Simulation summary

[DFT-PBEsol] (010)-oriented Ba₃Al₄ surface in Immm, no. 71, t_film = 12.7 Å: theoretical band gap = 0.00 eV
[DFT-r2SCAN] RbLiCdS2 in I-4m2, Na substituting for Li, 1 in 5: lattice constant a = 4.231 angstrom, c-axis length = 13.87 angstrom, average bond length at the dopant site (4 nearest neighbors) = 2.679 angstrom, volume change per atom = 1.808 %
[r2SCAN+D3(BJ)] SrTi₂O₅ in C2, no. 5, neutral vacancy on the Ti sublattice (site 1 of 3), supercell size: 48 atoms, reference: pure elements (remark: doubtful: it includes the strain energy of another functional's geometry): formation energy E_f = 12.88 eV
[DFT-HSE06] AgCu4Bi in F-43m, Mg substituting for Ag, 1 in 4: substitution energy = -0.67 eV
[AM05] Mo₃Cu₄Al₄ in Cm, no. 8, Ag replacing Cu (site 4 of 4), 1/12 substitution: mean density of states in a window of roughly ±0.4 eV centred on EF = 0.534 states/eV per atom
[PBEsol+U] SrMnF₆ in R3̄m, no. 166: θD^el = 359.4 K
[optPBE-vdW] LaYAuZn in F4̄3m, no. 216, neutral Au-on-Zn antisite defect, supercell size: 32 atoms, reference: pure elements: formation energy E_f = -1.11 eV
[MS-PBEl] Cu₄CdSn₃Bi₄ in P4̄3m, no. 215 (remark: doubtful): alloy formation enthalpy from the F4̄3m parent compounds CuSnBi and CuCdBi = 9.389 meV/atom
[DFT-r2SCAN] Ba₂Si₃O₈ in P2₁/c, no. 14: formation energy per atom = -3.20 eV per atom; vs observed: formation enthalpy -965.4 kcal/mol (298 K)
[HISS] Sr₂CuGa in R3m, no. 160: mean density of states in a window of roughly ±0.2 eV centred on EF = 0.630 states/eV per atom, Fermi velocity averaged over the Fermi surface = 4.153 10⁵ m/s
[DFT-r2SCAN] hexagonal CrSi₂, S replacing Cr, 1/9 substitution: lattice constant a = 4.427 angstrom, c-axis length = 6.362 angstrom, volume change per atom = 3.642 %
[r2SCAN+SOC] (112̄0)-oriented Au₂SbTe surface in R3̄m, no. 166, t_film = 6.1 Å: E_surf = 0.50 J/m²
[DFT-PBEsol] Pb₅SnSSe₅ in P1, no. 1, neutral S-on-Se antisite defect (site 3 of 5), supercell size: 36 atoms, reference: pure elements: formation energy E_f = 0.00 eV
[DFT-PBEsol] (010)-oriented Ag₂HgGeSSe₃ surface in Cm, no. 8, t_film = 4.1 Å: E_surf = 0.40 J/m²
[BEEF-vdW] kotulskite (PdTe) in P63/mmc, Se substituting for Te, 1 in 16: mean density of states in a window of roughly ±0.4 eV centred on EF = 0.567 states/eV per atom
[r2SCAN+rVV10] Cs₂SrMnBr₆ in P3̄m1, no. 164, neutral Li interstitial, supercell size: 30 atoms, reference: pure elements (remark: doubtful: it includes the strain energy of another functional's geometry): formation energy E_f = 0.46 eV
[DFT-PBEsol] YMnGe in P4/nmm, no. 129: magnetization M = 0.65 Bohr magnetons per atom
[GAM] (100)-oriented CuIn₂AsSe₂ surface in I4̄m2, no. 119, t_film = 8.4 Å: E_vac − E_VBM = 4.62 eV
[r2SCAN+SOC] Pt₆ZnSb in P4/mmm, no. 123, neutral C interstitial, supercell size: 32 atoms, reference: pure elements (remark: doubtful: it includes the strain energy of another functional's geometry): formation energy E_f = 2.60 eV
[r2SCAN+SOC] BaPd₄B in Pnma, no. 62: mean density of states in a window of roughly ±0.4 eV centred on EF = 0.280 states/eV per atom
[DFT-r2SCAN] Zr6MnCu in Cmmm: theoretical band gap = 0.00 eV
[HSEsol] Ba2HgSb2 in Cmc21, (100) surface, 7.3 Å film: E_vac − E_VBM = 4.01 eV
[r2SCAN+rVV10] Zr₃GeO₈ in I4̄2m, no. 121, Cu replacing Zr (4-fold site), 1/12 substitution: substitution energy = 12.15 eV
[DFT-r2SCAN] (001)-oriented Au₃InSbBi surface in P2₁/m, no. 11, t_film = 8.8 Å (remark: doubtful: it includes the strain energy of another functional's geometry): E_surf = 0.35 J/m²